Computed values

compound & system & functional & remark & ¹⁷O C_Q [MHz] \\
\hline
amorphous multicomponent oxide with In, Ga and Zn cations in a mole ratio of 2:3:1 & O atom (bonded to 1 In and 2 Ga; 2.72 Å from the defect) at an O vacancy with one H 2.0 Å away (charge -1; as H on metal; the missing O was bonded to 1 In and 2 Ga; the metals nearest to the vacant site are In at 1.5 Å, Ga at 2.0 Å, Ga at 2.6 Å, Zn at 3.3 Å and Ga at 3.4 Å) & LAK on r2SCAN geometries & such values missed their lab check; a learned potential made the glass; it may ionize in a larger cell; metals trap two of the electrons, and in HSE06 such forms are almost never as stable as charge +1 & 4.57 \\
amorphous In-Ga-Zn oxide (In:Ga:Zn = 2:1:1) & O atom (bonded to 2 In and 1 Ga; 2.84 Å from the defect) at an O vacancy (charge 0; the missing O was bonded to 3 In and 1 Zn; nearest metals Zn at 1.5 Å, In at 2.1 Å, In at 2.1 Å, In at 2.6 Å and In at 3.5 Å) & LAK on r2SCAN geometries & such values missed their lab check; a learned potential made the glass; it may ionize in a larger cell & 4.40 \\